Calculated properties

We ran r²SCAN+rVV10 on NiS$_2$ (space group R$\bar{3}$m) and found that its zz component of the Ni electric-field-gradient tensor in its principal axis system is 1.07 ×10²¹ V/m², its asymmetry parameter η of the Ni EFG tensor is 0.00, its absolute value of the nuclear quadrupole coupling constant of nickel is 4.18 MHz, its maximum nickel nuclear quadrupole resonance (NQR) frequency is 2.09 MHz, its zz component of the S electric-field-gradient tensor in its principal axis system is -1.06 ×10²¹ V/m² and its asymmetry parameter η of the S EFG tensor is 0.00.
When Sc2Pt2Ga3Al (space group Cm) is calculated with DFT-r2SCAN, the zz component of the Al electric-field-gradient tensor in its principal axis system is 1.57 ×10²¹ V/m², the asymmetry parameter η of the Al EFG tensor is 0.17, the absolute value of the nuclear quadrupole coupling constant of aluminum is 5.58 MHz and the maximum aluminum nuclear quadrupole resonance (NQR) frequency is 1.66 MHz.
When YMo$_2$SiC (space group Cmcm) is calculated with DFT-r2SCAN, the zz component of the Si electric-field-gradient tensor in its principal axis system is 2.08 ×10²¹ V/m², the asymmetry parameter η of the Si EFG tensor is 0.59, the zz component of the C electric-field-gradient tensor in its principal axis system is -3.51 ×10²¹ V/m² and the asymmetry parameter η of the C EFG tensor is 0.41.
When Sr3ZnON2 (space group P4/mmm) is calculated with DFT-r2SCAN, the zz component of the Zn electric-field-gradient tensor in its principal axis system is -20.5 ×10²¹ V/m², the asymmetry parameter η of the Zn EFG tensor is 0.00, the absolute value of the nuclear quadrupole coupling constant of zinc is 60.4 MHz, the maximum zinc nuclear quadrupole resonance (NQR) frequency is 18.1 MHz, the zz component of the O electric-field-gradient tensor in its principal axis system is -2.20 ×10²¹ V/m² and the asymmetry parameter η of the O EFG tensor is 0.00.
When Ca2Al (space group Pnma) is calculated with DFT-r2SCAN, the zz component of the Al electric-field-gradient tensor in its principal axis system is 2.18 ×10²¹ V/m², the asymmetry parameter η of the Al EFG tensor is 0.68, the absolute value of the nuclear quadrupole coupling constant of aluminum is 7.73 MHz and the maximum aluminum nuclear quadrupole resonance (NQR) frequency is 2.16 MHz.
We ran DFT-r2SCAN on V$_4$AuGaN$_2$ (space group P$\bar{6}$m2) and found that its zz component of the Ga electric-field-gradient tensor in its principal axis system is -14.4 ×10²¹ V/m², its asymmetry parameter η of the Ga EFG tensor is 0.00, its absolute value of the nuclear quadrupole coupling constant of gallium is 59.4 MHz, its maximum gallium nuclear quadrupole resonance (NQR) frequency is 29.7 MHz, its zz component of the N electric-field-gradient tensor in its principal axis system is -0.09 ×10²¹ V/m² and its asymmetry parameter η of the N EFG tensor is 0.00.
We ran DFT-r2SCAN on CuPtSe$_3$ (space group C2/m) and found that its zz component of the Cu electric-field-gradient tensor in its principal axis system is 1.95 ×10²¹ V/m², its asymmetry parameter η of the Cu EFG tensor is 0.56, its absolute value of the nuclear quadrupole coupling constant of copper is 10.4 MHz and its maximum copper nuclear quadrupole resonance (NQR) frequency is 5.44 MHz.
When Ca$_3$Rh$_8$In (space group R3m) is calculated with DFT-r2SCAN, the zz component of the In electric-field-gradient tensor in its principal axis system is -0.45 ×10²¹ V/m², the asymmetry parameter η of the In EFG tensor is 0.00, the absolute value of the nuclear quadrupole coupling constant of indium is 8.34 MHz and the maximum indium nuclear quadrupole resonance (NQR) frequency is 1.39 MHz.
When HoCuS2 (space group Pnma) is calculated with DFT-r2SCAN, the zz component of the Cu electric-field-gradient tensor in its principal axis system is -3.03 ×10²¹ V/m², the asymmetry parameter η of the Cu EFG tensor is 0.04, the absolute value of the nuclear quadrupole coupling constant of copper is 16.1 MHz and the maximum copper nuclear quadrupole resonance (NQR) frequency is 8.06 MHz.
We ran r²SCAN+rVV10 on Y3BiS6 (space group R-3) and found that its zz component of the Y electric-field-gradient tensor in its principal axis system is -5.11 ×10²¹ V/m² and its asymmetry parameter η of the Y EFG tensor is 0.56.
When FrAgGeO$_3$ (space group C2/m) is calculated with DFT-r2SCAN, the zz component of the Fr electric-field-gradient tensor in its principal axis system is -12.2 ×10²¹ V/m², the asymmetry parameter η of the Fr EFG tensor is 0.57, the zz component of the Ag electric-field-gradient tensor in its principal axis system is -22.2 ×10²¹ V/m², the asymmetry parameter η of the Ag EFG tensor is 0.12, the zz component of the Ge electric-field-gradient tensor in its principal axis system is 12.1 ×10²¹ V/m² and the asymmetry parameter η of the Ge EFG tensor is 0.58.
When Sc$_3$Zr$_3$PdTe$_2$ (space group P$\bar{6}$2m) is calculated with DFT-r2SCAN, the zz component of the Te electric-field-gradient tensor in its principal axis system is -8.17 ×10²¹ V/m² and the asymmetry parameter η of the Te EFG tensor is 0.00.
We ran DFT-r2SCAN on MgPdIr$_2$O$_6$ (space group Cmmm) and found that its zz component of the Mg electric-field-gradient tensor in its principal axis system is 2.11 ×10²¹ V/m², its asymmetry parameter η of the Mg EFG tensor is 0.15, its absolute value of the nuclear quadrupole coupling constant of magnesium is 10.2 MHz and its maximum magnesium nuclear quadrupole resonance (NQR) frequency is 3.04 MHz.
When KAcSn$_2$Cl$_8$ (space group P$\bar{1}$) is calculated with r²SCAN+rVV10, the zz component of the K electric-field-gradient tensor in its principal axis system is -1.42 ×10²¹ V/m², the asymmetry parameter η of the K EFG tensor is 0.04, the absolute value of the nuclear quadrupole coupling constant of potassium is 2.07 MHz, the maximum potassium nuclear quadrupole resonance (NQR) frequency is 1.03 MHz, the zz component of the Ac electric-field-gradient tensor in its principal axis system is -16.9 ×10²¹ V/m² and the asymmetry parameter η of the Ac EFG tensor is 0.49.
When YSi2 (space group P6/mmm) is calculated with DFT-r2SCAN, the zz component of the Y electric-field-gradient tensor in its principal axis system is -2.30 ×10²¹ V/m², the asymmetry parameter η of the Y EFG tensor is 0.00, the zz component of the Si electric-field-gradient tensor in its principal axis system is -1.95 ×10²¹ V/m² and the asymmetry parameter η of the Si EFG tensor is 0.00.
When ScTiAl$_6$ (space group P4/mmm) is calculated with DFT-r2SCAN, the zz component of the Sc electric-field-gradient tensor in its principal axis system is 0.97 ×10²¹ V/m², the asymmetry parameter η of the Sc EFG tensor is 0.00, the absolute value of the nuclear quadrupole coupling constant of scandium is 5.14 MHz, the maximum scandium nuclear quadrupole resonance (NQR) frequency is 1.10 MHz, the zz component of the Ti electric-field-gradient tensor in its principal axis system is -0.84 ×10²¹ V/m² and the asymmetry parameter η of the Ti EFG tensor is 0.00.